Simulation summary

- H-decorated O vacancy near the interface of amorphous SiO2 on amorphous InGaZnO4 (interface model 2), z = 1.7 Å into amorphous SiO2, with z = 0 at interface 1: hybrid DFT (HSE06) (remark: one site in one model; a metastable level; the passivant doesn't stay bonded at the defect; a nearby site is lower; a lower state of another sort isn't counted; includes a wider rearrangement of the stack; its depth differs with its charge; this method missed its lab check) transition level above valence band of amorphous InGaZnO4 (+1/-1) 2.51 eV